DFT results

Task: estimate the HSE06 result for the germanium-vacancy pair (Ge$_\text{Ga}$–Va$_\text{N}$) in wurtzite GaN (charge +1, spin 1/2, about C3v symmetry, nucleus: Ga with 3 N at 1.94 Å, 3.19 Å from the atom with the most spin, mean of 3 alike).
Answer: C$_Q$(⁶⁹Ga) 45.1 MHz, EFG asymmetry parameter η 0.16, integrated spin magnetization in the atom's Voronoi volume 0.090 electrons, local s-channel spin population (PAW-sphere projection) 0.014 electrons, p-projected spin magnetization within the atom's PAW sphere 0.024 electrons and d-orbital spin population in the atom's PAW sphere 0.006 electrons